DFT results

According to HSE, Pb$_3$SeTe$_2$(100) in No. 59 (thickness t = 6.7 Å) (remark: doubtful: the gap is so narrow that the bands may be crossed or inverted) has a calculated smallest direct gap of 0.172 eV.

According to GGA-PBEsol, ordered Cd$_{0.5}$Zn$_{0.5}$Se$_{0.75}$Te$_{0.25}$ in No. 5 has a bulk modulus of 55 GPa.

At the PET-OMat-S (machine-learned potential) level, Pd7AuAl8 in Cm shows a volume of 15.9 Å³/atom.

At the PET-OMAD-S (machine-learned potential) level, Zr$_3$Ta$_3$SiGe$_2$ in No. 174 shows a bulk modulus of 155 GPa.

According to HSE, Ga-site Si (SiGa) in Co$_2$Ga$_2$Sn in No. 164 (25% Si-doped) has a density of states within about 0.4 eV of the Fermi level of 0.369 states/eV per atom.

At the GGA-PBEsol level, Zn$_2$GaPN$_4$(100) in No. 82 (thickness t = 4.5 Å) shows a calculated band gap of 0.74 eV.

At the r2SCAN+rVV10 level, Sn-site W (WSn) (next to 6 Te) in ZrSnS$_2$Te$_2$ in No. 156 (substitution level 1/8) shows a density of states within about 0.4 eV of the Fermi level of 0.344 states/eV per atom.

At the r2SCAN+SOC level, a neutral La vacancy (next to 3 Pd) in La8PtPd5 in I-4 (28-atom cell) shows a density of states within about 0.4 eV of the Fermi level of 0.859 states/eV per atom.

According to SOGGA11, ordered Hf$_{0.75}$Zr$_{1.25}$Au$_2$In in No. 38 has a volume of 20.5 Å³/atom.

At the HSE level, Cu$_3$In$_7$ in No. 229 shows a density of states within about 0.4 eV of the Fermi level of 0.324 states/eV per atom.

According to SCAN+rVV10, Cd-site Mo (MoCd) in cadmium diarsenide in No. 98 (substitution level 1/16) (remark: doubtful: the moment doesn't fit the electron count, so bands are partly filled on this k-mesh) has a net spin moment of the cell of 3.752 μB and a largest spin moment on one atom of 2.892 μB.

At the HSE level, the (101) surface of Au5Zn4Ge in P4/mmm (6.3 Å film) (remark: doubtful: it includes the strain energy of another functional's geometry) shows a surface energy of 0.81 J/m2.

At the DFT-LDA level, D022 VNi$_3$ shows a density of states within about 0.4 eV of the Fermi level of 0.805 states/eV per atom.

According to r²SCAN, ordered CdGeP$_{0.5}$As$_{1.5}$ in No. 5 has an elastic Debye temperature of 284.7 K.

According to PET-OMat-S (machine-learned potential), a neutral missing Ni atom (VNi) in HfNiGe in No. 216 (24-site supercell, all Δμ = 0 relative to the elemental phases) has a defect formation energy of 1.69 eV.

According to r²SCAN, neutral antisite Ga on the Al sublattice (GaAl) (13-fold site) in RuGa$_2$Al$_6$ in No. 157 (27-atom supercell) has a density of states within about 0.4 eV of the Fermi level of 0.253 states/eV per atom.

According to MACE-MPA-0 (machine-learned potential), neutral antisite Ta on the Pt sublattice (TaPt) (site 1 of 2) in TaSnPt$_2$Se$_8$ in No. 6 (24-site supercell, all Δμ = 0 relative to the elemental phases) (remark: doubtful: it includes the strain energy of another functional's geometry) has a defect formation energy of -1.00 eV.

At the HSE12s level, Ni$_6$Zn$_8$Ga(10$\bar{1}$1) in No. 148 (thickness t = 11.1 Å) shows a density of states within about 0.2 eV of the Fermi level of 0.365 states/eV per atom.

According to r2SCAN+SOC, the (100) surface of LaSc2Ga4 in Immm (8.1 Å film) has a density of states within about 0.2 eV of the Fermi level of 0.848 states/eV per atom.

According to HSE06@PBE, alpha-B2O3 in P3121 has a calculated widest gap near the Fermi level of 8.534 eV and a calculated gap between filled and empty levels of 8.534 eV. In the lab, it shows a band gap of 9.0 eV (α, hexagonal).

At the HSE12 level, hafnium oxide(100) in No. 31 (thickness t = 8.5 Å) shows an electron affinity of 1.56 eV. Experiment gives HfO2 (phase not stated) an electron affinity of 2.5 eV.

According to EAM (force field), Co2CuAg3Al4 in Amm2 has a bulk modulus of 119 GPa.

According to GGA-PBEsol, a thin film exposing the (001) face of NiCu$_3$ (approximately 13 Å in thickness, {10-10}-oriented in the parent hexagonal frame, indium in place of the outermost copper) has a density of states within about 0.2 eV of the Fermi level of 0.493 states/eV per atom.

At the GGA-PBEsol level, ordered In$_{0.2}$Ga$_{0.8}$P$_{0.2}$As$_{0.8}$(11$\bar{2}$0) in No. 160 (thickness t = 4.0 Å) shows a surface energy of 0.52 J/m2.

According to BEEF-vdW, TaNbMo2S8 in Pmm2 has a density of states within about 0.4 eV of the Fermi level of 0.368 states/eV per atom.

At the DFT-LDA level, Ag$_4$Cu$_2$AsPSe$_8$ in No. 5 (remark: doubtful: it includes the strain energy of another functional's geometry) shows an energy of formation of -0.03 eV/atom.

At the vdW-DF3-opt1 level, Y substituting for La (site 2 of 3) in La2O3 in R-3 (1 in 12) shows a substitution energy of -0.46 eV.

According to GFN1-xTB (tight binding), Ge2Si5C5 in P3m1 has a density of states within about 0.4 eV of the Fermi level of 0.097 states/eV per atom.

According to HSE, Sc$_3$PdAl$_3$Si$_2$(10$\bar{1}$0) in No. 189 (thickness t = 22.8 Å) has a density of states within about 0.2 eV of the Fermi level of 0.269 states/eV per atom.

According to PBEsol+DMFT, the (11-20) surface of MnFe3Ni in R3m (4.8 Å film) has a largest lasting moment of a d shell in the paramagnet of 3.464 μB and a largest instantaneous moment of a d shell of 3.639 μB.

At the PET-OMat-S (machine-learned potential) level, MoCoNi$_2$Si$_5$ in No. 119 shows a bulk modulus of 166 GPa.

At the MACE-MPA-0 (machine-learned potential) level, O-site H (HO) (site 1 of 5) in triclinic CaGe$_2$O$_5$ (substitution level 1/20) (remark: doubtful) shows a substitution energy of 3.41 eV.